We ran DFT (r2SCAN) on cleavage through a sheet of Mo on Cu sites in the (100) plane of cubic Cu (space group Fm-3m, cubic) (3.92 Mo per nm² or 1 per 4 primitive cells of the plane, neutral cell, cut between atomic planes 1.79 Å apart, with Mo in the crystal before cleaving) (remark: estimated from the stress that remains) and found that its expansion perpendicular to the sheet is 0.17 Å.